{"compound": "amorphous InGaZnO4", "system": "O atom (bonded to 2 In and 1 Zn; 3.15 Å from the defect) at interstitial H (charge +1; as a hydroxyl; nearest metals Zn at 2.2 Å, Zn at 2.4 Å, Zn at 2.7 Å, In at 2.7 Å and In at 2.9 Å)", "method": "r2SCAN", "remark": "not checked against measurements; a learned potential made the glass; without the cell's charged background, about 0.2 eV higher per unit of positive charge; with the core hole its sign may differ", "O 1s BE shift (initial state only) vs. mean O BE of the defect-free film [eV]": -0.50, "initial-state O 1s core-level binding energy shift relative to the same atom in the defect-free structure [eV]": 0.07}